Calculated properties

Within DFT-PBEsol, wurtzite Al0.75Sc0.25N with Ga on 16.7% of the cation sites ((0001) film at +1% biaxial strain, one quasi-random Al28Sc12Ga8N48 cell, single domain) (remark: not checked against measurements) is found to have a piezoelectric constant e33 of 2.41 C/m², a piezoelectric constant e31 of -0.65 C/m², a piezoelectric constant e15 of -0.23 C/m² and an e31,f of -2.02 C/m². interstitial oxygen near the interfaces of a HfO2/SiO2 bilayer dielectric on Si(001) (0.6 Å into the Si from interface 1, the upper (001) face of Si against SiO2, bonded to 2 Si at charge 0, bonded to 2 Si at charge -2, Fermi level at the VBM of Si, against O2 molecules) was studied in DFT-r2SCAN (remark: one site in one model; not checked against measurements), where its E_f (q = -1) equals -0.60 eV and its E_f (q = -2) equals -0.01 eV. A germanium substitutional on silicon adjacent to a nitrogen-site vacancy in beta-silicon nitride (P63/m) (N site in a shell of 3 Si, mean radius 1.74 Å, charge states -2 and -3 with net moments of 1 μB and 0 μB respectively, the -2 state being metastable) was studied in DD-r2SCAN (remark: it has rearranged away from the named sites; such values missed their lab check), where its FWHM at 0 K of the luminescence from electron capture by a centre of charge -2 equals 0.56 eV. Within r2SCAN+rVV10, Zn and Hf co-doped wurtzite Al0.67Sc0.33N (4.17% and 4.17% of cation sites, respectively) (zero stress, one Al28Sc16Hf2Zn2N48 special quasirandom structure (SQS), single-domain) is found to have a frozen-ion piezoelectric stress coefficient e33 of -0.53 C/m², an internal-strain contribution to the piezoelectric constant e33 of 3.24 C/m² and a C33 (clamped-ion) of 354 GPa. O interstitial in amorphous Ga-Zn-O (Ga:Zn = 1:2) (site forming a peroxide in charge state 0, one O bonded to Ga (1.90 Å) and Zn (2.08 Å), the other to two Zn (1.92 and 1.98 Å), Fermi level at the CBM, relative to ½O2) was studied in DFT-r2SCAN (remark: a learned potential made the glass; not checked against measurements, and a related check on crystals missed; one site in one model), where its E_f (q = 0) equals 0.30 eV and its E_f (q = -2) equals -1.41 eV. An O atom (bonded to 2 Si at 1.64 to 1.67 Å with an angle of 94°; 4.2 Å into the amorphous SiO2 from the electrode's outer plane) in a stack of sandwich of non-crystalline SiO2 between TiN(001) slabs (oxygen content raised by 1.7 atoms per nm²) was studied in PBEsol ΔSCF on r2SCAN geometries (remark: atoms' shifts narrowly missed their lab check; one small model of the interface; the oxide's binding energies are probably too high), where its O 1s core-level binding energy referenced to EF and calibrated against one experimental peak equals 532.42 eV. Within r2SCAN + transition-state theory with a kT/h prefactor, an N vacancy in the near-interface region of Si3N4 on polar-face Al0.25Ga0.75N (3.9 Å into the Al0.25Ga0.75N from interface 1, the metal face, (0001), of Al0.25Ga0.75N against Si3N4, total charge +2, reaction: H in the N vacancy → the vacancy + H on a nearby anion) (remark: one path at one site in one model; the products have a lower arrangement; not checked against measurements) is found to have a zero-point-corrected log10 of the reverse reaction rate in s⁻¹ at 125 °C of 5.4 and a zero-point-corrected log10 of the reverse reaction rate in s⁻¹ at 400 °C of 8.7. Fe on C's site in 3C-SiC (F-43m) (charge +2, 2 unpaired electrons, Fe relaxed off the site, like an interstitial beside a vacancy, no free-carrier scattering) was studied in PBEsol (partly with r2SCAN force constants) + T-matrix and Boltzmann transport (remark: the same calculation in r2SCAN missed its lab check on dopants that give free carriers; the defect's scattering is probably a little low; leaves out scattering by the defect's spin or reorientation; may not be converged in the phonon mesh; from a small supercell, whose images affect the defect strongly; rough, as it relaxed to another structure than r2SCAN's; that move may be an artifact of one k-point; rough, as its distortion may be an artifact of one k-point; sensitive to a small gap between the defect's levels), where its κL at 300 K with 1 × 10¹⁷ defects/cm³ equals 480 W/m·K, its κL at 300 K with 1 × 10¹⁸ defects/cm³ equals 454 W/m·K, its phononic thermal conductivity at 300 K with 1 × 10¹⁹ defects per cubic centimetre equals 330 W/m·K and its lattice thermal conductivity at 300 K for a defect concentration of 1 × 10²⁰ cm⁻³ equals 148 W/m·K. Within HSE06 on r2SCAN geometries, an O atom (bonded to 1 Ga and 3 Zn at 1.82 to 2.44 Å) in amorphous In-Ga-Zn oxide (In:Ga:Zn = 1:1:4) (defect-free, quenched sample 2) (remark: such values missed their lab check; a learned potential made the glass) is found to have a ¹⁷O quadrupole coupling constant (C_Q) of 2.31 MHz. Within RPBE//rev-vdW-DF2, the reaction tmm* + O* → CH2C(CH)CH2* + OH* on Ru(0001) (tmm: trimethylenemethane) (remark: not checked against measurements) is found to have a ΔrE for separately adsorbed species of 0.99 eV. Within ωB97M-V//ωB97X-D3(BJ), the gas-phase dissociation Co(MeCp)H⁻ → CoH⁻ + MeCp (remark: not checked against measurements; a ground state's spin is unsure) is found to have an energy of dissociation at 0 K of 3.64 eV. Within r2SCAN+rVV10, a neutral C atom on Ge's site in biaxially strained (−3.0%) clean Ge(001)-(2×1) (cell cross-section 1.20 nm² parallel to the surface) (remark: this method missed its lab check; includes a rearrangement of the surface) is found to have a layer-9-to-layer-2 segregation energy, negative values favour segregation of -0.34 eV.